First-principles data

compound	symmetry	case	functional	result
WFe	No. 65	-2% uniaxial strain parallel to [001]	DFT (PBEsol)	distance from iron to the furthest atom in its first coordination sphere 3.164 Å; average transverse strain 0.568 %
MnFeGa₂F₁₀	No. 12	(001) biaxial strain, ε = -1.5%	DFT (PBE)	distance from iron to the furthest atom in its first coordination sphere 1.922 Å; out-of-plane strain normal to (001) 1.592 %
Fe₃Co₃Ni₂	No. 47	pressure: 4 GPa	DFT (PBEsol)	distance from iron to the furthest atom in its first coordination sphere 2.496 Å; dilatation ΔV/V -1.788 %
MnFePt₂	No. 47	-	DFT (PBE)	distance from iron to the furthest atom in its first coordination sphere 2.778 Å